First-principles data

Formula  Symmetry  System  Method  Remark  Electron effective mass [m_e]
trigonal LaLuO₃  P3m1  -  DFT (PBEsol)  -  1.07
InGaSSe  -  atomically thin sheet, +1.5% biaxial strain in its plane  DFT (PBEsol)  -  0.31
rhombohedral GaAl₆Sb₄As₃  R3m  -  BEEF-vdW  -  0.08
monoclinic CsAlS₂  C2/c  -2.25% uniaxial strain along [010], other dimensions held  hybrid DFT (HSE06)  -  0.33
orthorhombic GaAlSe₃  Cmc2₁  +2% uniaxial strain along [001]  rev-vdW-DF2  -  0.13
C6Cl4O2  P21/c  -1.5% biaxial strain in the (001) plane  r²SCAN+D3(BJ)  doubtful  3.52
orthorhombic Mg₃P₂O₈  Cmce  -  DFT (PBEsol)  -  0.43
Nb2Rh2GaBi  I-42d  -  vdW-DF2  doubtful  0.24
monoclinic ordered InSe₀.₅S₀.₅  Cm  -  TASK  -  0.30
rhombohedral Al₇PAs₂Sb₄  R3m  at 2 GPa  DFT (PBEsol)  -  0.16
orthorhombic CBr₄  Cmc2₁  -  r²SCAN+D3(BJ)  -  1.90
MgLu2O4  Cmce  -  AM05  -  0.35
BaSr3Ti4O12  Amm2  on the lattice of BaSr3Zr4O12  DFT (r2SCAN)  -  0.81
MgSbTe2Br  C2/m  -  mBEEF  -  0.30
LiSn2Cl5  P1  +2% biaxial strain in the (001) plane  r²SCAN-L  -  0.80
monoclinic As₃N₅  C2/c  at 10 GPa  DFT (r2SCAN)  doubtful: the cell's symmetry or starting geometry may have kept it from a lower structure  0.31
tetragonal Na₅CuO₂Te  P4/mmm  +2.4% shear strain between [100] and [001]  mBJ  -  0.84
orthorhombic GeMgSe₂  Cmc2₁  -  DFT (r2SCAN)  doubtful: it relaxed to a cell whose proportions differ from the given one's by over 8%  0.32
orthorhombic Cs₂AgAuS₂  Ama2  -  DFT (r2SCAN)  doubtful: the gap is so narrow that the bands may be inverted  0.06
CsGaTe2  Ama2  -  DFT (PBEsol)  -  0.66
monoclinic Si₂H₄O₂SSe  Pc  -  HSE06+D3  -  1.20
C10H14O4Pt  P-1  at 2 GPa  HISS  -  2.26
rhombohedral Rb₂InBiCl₆  R3  on the lattice of K2InBiCl6  DFT (PBEsol)  -  0.45
trigonal Ba₃Ga₃Si₂SbO₁₄  P321  -  DFT (r2SCAN)  -  0.45
BaLa2FeO6  R-3  -  rSCAN  -  2.15
Au2ZnGeSe4  Pmn21  -  DFT (r2SCAN)  -  0.35
rhombohedral Ag₂HfWO₆  R3  -  DFT (PBEsol)  -  1.03
orthorhombic LuInTe₃  Cmc2₁  -  rev-vdW-DF2  -  0.30
triclinic C₂H₁₄F₄O₅SeZr  P-1  -  r²SCAN+D3(BJ)  doubtful  5.74
tetragonal SrAg₂S₂  I4/mmm  -  rMGGAC  -  0.24
InPF6  R-3  -  rSCAN  -  0.75
monoclinic C₅FeO₅  C2/c  at 3 GPa  rVV10  doubtful: two programs disagree under rVV10  4.45